First-principles data

We ran r²SCAN+rVV10 on CdAlBr4 (space group P-1, no. 2) and found that its nearest-neighbour Al–Br distance is 2.27 angstrom and its smallest cadmium–cadmium separation d_min is 2.62 angstrom. We ran r²SCAN+rVV10 on AgVP2Se6 (space group P1, no. 1) and found that its nearest-neighbour P–Se distance is 2.18 angstrom, its nearest-neighbour V–Se distance is 2.51 angstrom and its nearest-neighbour Ag–Se distance is 2.77 angstrom. We ran r²SCAN+rVV10 on Nb2PdSe2S4 (space group C2/m) and found that its nearest-neighbour Pd–S distance is 2.34 angstrom, its nearest-neighbour Pd–Se distance is 2.45 angstrom and its nearest-neighbour Nb–S distance is 2.49 angstrom. We ran r2SCAN meta-GGA on Zr3P (space group P42/n, no. 86) and found that its nearest-neighbour Zr–P distance is 2.69 angstrom.